First-principles data

According to r²SCAN+U, KNiO2 [C2/m] has a bulk modulus of 41 GPa. According to r²SCAN, alpha-Ge2Mo has a bulk modulus of 172 GPa. At the r²SCAN level, Bi2CuO6 [I4/m] shows a bulk modulus of 68 GPa. According to r²SCAN, Sc4Zr2Cu8Be12Zn3 [I4/mmm] has a bulk modulus of 121 GPa.